cubic tungsten(VI) oxide, (001) plane strained biaxially by +0.75%
functional: GGA-PBEsol
energy relative to the unstrained cell: 3.230 meV/atom
mean in-plane stress, positive in tension: 4.950 GPa

Nb2CrSi6 [C222]
functional: MACE-MPA-0 (machine-learned potential)
formation energy: -0.45 eV/atom

titanium monosilicide (TiSi) [Cmmm], ε_[001] = -0.8%, uniaxial
functional: PET-MAD-S 1.6 (machine-learned potential)
volume: 14.5 Å³/atom

ZnPb₂Te₃ [I4/mmm], at 2 gigapascals
functional: r²SCAN
remark: doubtful
density of states within about 0.2 eV of the Fermi level: 0.064 states/eV per atom

Ni₅Co₂ [Immm], ε_[100] = -1%, uniaxial
functional: GGA-PBEsol
calculated band gap: 0.00 eV

rhombohedral KAsF6 [R-3], +3% uniaxial strain along [11-20], other dimensions held
functional: GGA-PBE
energy relative to the unstrained cell: -0.178 meV/atom
uniaxial stress, positive in tension: 0.602 GPa

SnGeSiO₆ [P2]
functional: r²SCAN
calculated band gap: 3.60 eV

Al2PAs [Pm], +0.8% uniaxial strain along [010]
functional: GGA-PBE
lattice constant a: 6.860 Å
lattice constant b: 4.004 Å
lattice constant c: 9.717 Å
density: 2.984 g/cm³
mean distance to the nearest neighbour: 2.415 Å
shortest distance from As to its first shell of neighbours: 2.446 Å